Computed values

amorphous InGaZnO4 of low density (4.75 g/cm³), O atom (neighbours Zn at 1.96 Å (which has 3 O), In at 2.09 Å (5 O), In at 2.12 Å (5 O); 3.19 Å from the defect) at interstitial H (charge -1; as H on metal; nearest metals Zn at 1.6 Å, Zn at 1.7 Å, Ga at 3.7 Å, In at 3.8 Å and Zn at 3.9 Å)
functional: r²SCAN
remark: not checked against measurements; a learned potential made the glass; usually not the lowest form at this charge; includes a lasting rearrangement of the glass; without the cell's charged background, about 0.2 eV higher per unit of positive charge; with the core hole its sign may differ
O 1s XPS binding energy shift (initial-state approximation) referenced to the mean of all O sites in the defect-free film: -0.67 eV
ΔEB(O 1s, initial state) with respect to the same site in the defect-free cell: -0.51 eV